Calculated properties

monoclinic HfO2 [P21/c], Br on O's site, charge +2, spin 1/2, on the O site with 3 Hf at a mean 2.08 Å, about C1 symmetry by DD-PBE0 on HSE06 geometries (remark: this charge is never the stable one) => N↑ − N↓ summed over all Br atoms 0.29 electrons, N↑ − N↓ summed over all Hf atoms -0.01 electrons, N↑ − N↓ summed over all O atoms 0.71 electrons